First-principles data

## CsRbSnBr2Cl4 (I-4m2)
DFT-PBE results
volume: 34.8 Å^3/atom

## WMo7N8 (P-6m2), -3% uniaxial strain along [1-100]
DFT-PBEsol results
remark: doubtful: the average over energy may be far from the value at the Fermi level itself, and can even change the other way
near-Fermi-level density of states (DOS, window half-width ≈ 0.4 eV): 0.387 states/eV per atom